Task: estimate the revPBE result for Ag₂Cu₃AuSn₂ intermetallic (space group Pm, no. 6) (+1% biaxial strain in the (001) plane).
Answer: density of states within about 0.2 eV of the Fermi level 0.270 states/eV per atom

Q: What does TPSS give for NiCu₇ intermetallic (space group Cmmm, no. 65) (at 16 GPa)?
A: The density of states within about 0.2 eV of the Fermi level is 0.351 states/eV per atom.

Task: estimate the GGA-PBEsol result for tin silicide (Sn₇Si₅) (space group P3m1, no. 156) (-2.4% uniaxial strain along [11-20]).
Answer: lattice constant a 4.257 Å, lattice constant c 21.54 Å, density 4.858 g/cm³, mean distance to the nearest neighbour 2.579 Å, shortest distance from Sn to its first shell of neighbours 2.585 Å and longest distance from Sn to its first shell of neighbours 2.785 Å

Q: What does GGA-PBE give for a sheet of SnScSbTe4?
A: The formation energy is -0.53 eV/atom.